First-principles data

Crystal & System & Method & Mo 3d5/2 BE (vs. E$_{F}$, one-point calibration to experiment) [eV] & Molybdenum 3d5/2 core-electron binding energy shift (ΔCEBE) from the same level in the substrate [eV] \\
\hline
Mo(110) slab with a p(2×1) array of O adatoms in threefold-coordinated hollows (½ monolayer) & surface Mo atom (bonded to O and 10 Mo, and to C of the adsorbate; 1.0 Å below the adsorbate-free surface's top heavy atom) beside intact adsorbed CO, surface coverage 0.89 nm⁻² & PBEsol ΔSCF on r2SCAN+rVV10 geometries & 228.00 & 0.10 \\